Computed values

Compound & Case & Functional & Remark & Result \\
\hline
one V atom on a free-standing 1H-WS₂ monolayer with a top-bottom S vacancy pair at the closest possible separation & at its final position after adsorption & r2SCAN+rVV10 & - & Bader charge on the V atom 0.89 e; Hirshfeld-partitioned spin magnetization on V 1.38 Bohr magnetons; net spin magnetization 1 Bohr magnetons; r_min(V–W) 2.54 Å \\
amorphous WN with one W atom replaced by V & site-averaged & r2SCAN meta-GGA & a learned potential made the glass & Bader charge on the V atom 1.45 e; volume assigned to vanadium by Bader partitioning of the charge density 9.3 Å3; magnetic moment per V atom 0.2 Bohr magnetons; separation of the vanadium atom from its closest neighbor 1.96 Å \\